Compound & Space group & Case & Method & Remark & Hall carrier density at 295 K from the absolute value of the average Hall coefficient [×10²² cm⁻³] & Hall mobility μ$_{H}$ at 295 K per nanometer of mean free path [cm² V⁻¹ s⁻¹] \\
\hline
ZrSi2-type HfSi$_{2}$ & - & relaxed using the r2SCAN functional, c the shortest axis and b the longest & LAK + Boltzmann transport with a constant mean free path & the same calculation in r2SCAN missed its lab check; so anisotropic that a polycrystal's value can lie far from the mean & 0.391 & 7.38 \\
LiMgPdSn & F-43m & r2SCAN structure & r2SCAN + Boltzmann transport with a constant mean free path & this method missed its lab check & 2.46 & 2.11 \\
Ca1 In1 Pt1 & #62 & geometry optimized at the r²SCAN level, axis convention b < a < c & r2SCAN + Boltzmann transport with a constant mean free path & this method missed its lab check; so anisotropic that a polycrystal's value can lie far from the mean & 6.67 & 0.558 \\
B2 ZrRu & Pm-3m & r2SCAN structure & r2SCAN + Boltzmann transport with a constant mean free path & this method missed its lab check & 2.35 & 1.53 \\
CsCl-type YTl & #221 & at the r2SCAN equilibrium geometry & r2SCAN+SOC + Boltzmann transport with a constant mean free path & the same calculation in r2SCAN missed its lab check & 2.99 & 1.03 \\
MgZn2-type KAg$_{2}$ & - & at the r2SCAN equilibrium geometry & HSE06 + Boltzmann transport with a constant mean free path & the same calculation in r2SCAN missed its lab check & 2.92 & 1.05 \\
Zr$_{2}$PbC MAX phase & - & at the r2SCAN equilibrium geometry & PBEsol + Boltzmann transport with a constant mean free path & the same calculation in r2SCAN missed its lab check; so anisotropic that a polycrystal's value can lie far from the mean & 2.15 & 2.04 \\
Au3 Li1 Sn4 & #186 & at the r2SCAN equilibrium geometry & HSE06 + Boltzmann transport with a constant mean free path & the same calculation in r2SCAN missed its lab check; so anisotropic that a polycrystal's value can lie far from the mean & 2.51 & 1.25 \\
Ga3 Ni2 & #164 & at the r2SCAN equilibrium geometry & r2SCAN + Boltzmann transport with a constant mean free path & this method missed its lab check & 2.87 & 1.64 \\
Cd1 Na2 Pb1 & #216 & at the r2SCAN equilibrium geometry & HSE06 + Boltzmann transport with a constant mean free path & the same calculation in r2SCAN missed its lab check & 0.266 & 3.88 \\
beta-Mn-type Mo$_{3}$Al$_{2}$C & - & at the r2SCAN equilibrium geometry & PBEsol + Boltzmann transport with a constant mean free path & the same calculation in r2SCAN missed its lab check & 0.867 & 3.07 \\
Cu2 Li1 P2 & #139 & at the r2SCAN equilibrium geometry & LAK + Boltzmann transport with a constant mean free path & the same calculation in r2SCAN missed its lab check & 2.68 & 1.35 \\